First-principles data

Formula; System; Functional; Remark; Smallest of the three pseudocubic lattice parameters [Å]; Intermediate pseudo-cubic cell parameter [Å]; Largest pseudocubic lattice parameter [Å]
vacancy-compensated antipolar Pbca-Hf0.5Zr0.5O2 (12.5 cation% La, 6.25 cation% Ce, 3.12% of O sites vacant); stress-free, one quasi-random Hf13Zr13La4Ce2O62 cell; r2SCAN+rVV10; "not checked against measurements; the antipolar phase is strongly distorted"; 5.151; 5.178; 5.271
monoclinic (P21/c) ZrO2 with Se on 6.25% of the anion sites; stress-free, Zr32O60Se4 cell; LDA; not checked against measurements; 5.175; 5.208; 5.265
tetragonal (P42/nmc) ZrO2 with Ti on 6.25% of the cation sites; clamped to the polar phase's (111) plane at -3% biaxial strain, in its own lowest orientation, one quasi-random Zr30Ti2O64 cell; PBEsol; "not checked against measurements; the tetragonal cell is distorted, and is tetragonal only on average"; 5.083; 5.093; 5.294
vacancy-compensated Sr-doped Pca2₁ ZrO2, Sr on 3.12% of cation sites and vacancies on 1.56% of O sites; clamped to the polar phase's (111) plane at 0% biaxial strain, in its own lowest orientation, one quasi-random Zr31SrO63 cell; r²SCAN; not checked against measurements; 5.078; 5.120; 5.296
P42/nmc-phase Hf0.5Zr0.5O2 with 12.5% Gd and 6.25% Ge cation substitution, compensated by vacancies on 3.12% of the O sites; stress-free, one quasi-random Hf13Zr13Gd4Ge2O62 cell; HSE06; "not checked against measurements; the tetragonal cell is distorted, and is tetragonal only on average"; 5.110; 5.130; 5.180
Ce-doped t-ZrO2 (P42/nmc, 6.25% Ce on cation sites); clamped to the polar phase's (001) plane at -1% biaxial strain, in its own lowest orientation, one quasi-random Zr30Ce2O64 cell; PBEsol; not checked against measurements; 5.026; 5.107; 5.221
Ti-doped t-HfO2 (P42/nmc, 9.38% Ti on cation sites); stress-free, one quasi-random Hf29Ti3O64 cell; HSE06; "not checked against measurements; the tetragonal cell is distorted, and is tetragonal only on average"; 5.039; 5.059; 5.231
tetragonal (P42/nmc) HfO2 with Sc on 6.25% of the cation sites and W on 3.12% of the cation sites; stress-free, one quasi-random Hf29Sc2WO64 cell; HSE06; "not checked against measurements; the tetragonal cell is distorted, and is tetragonal only on average"; 5.075; 5.077; 5.213
non-polar orthorhombic (Pbcn) HfO2 with V on 6.25% of the cation sites and N on 3.12% of the anion sites; stress-free, one quasi-random Hf30V2O62N2 cell; r2SCAN+rVV10; not checked against measurements; 4.880; 5.171; 5.701
P21/c monoclinic phase of ZrO2 with Gd dopants on 3.12% of cation sites and Ta co-dopants on 3.12%; stress-free, one quasi-random Zr30GdTaO64 cell; PBEsol; not checked against measurements; 5.133; 5.217; 5.298
polar orthorhombic (Pca21) ZrO2 with Mg on 3.12% of the cation sites and compensating vacancies on 1.56% of the O sites; clamped to the polar phase's (111) plane at +1% biaxial strain, in its own lowest orientation, one quasi-random Zr31MgO63 cell; r²SCAN; not checked against measurements; 5.093; 5.120; 5.305
tetragonal (P42/nmc) ZrO2 with La on 6.25% of the cation sites and compensating vacancies on 1.56% of the O sites; clamped to the polar phase's (001) plane at -2% biaxial strain, in its own lowest orientation, one quasi-random Zr30La2O63 cell; LDA; not checked against measurements; 4.941; 5.134; 5.159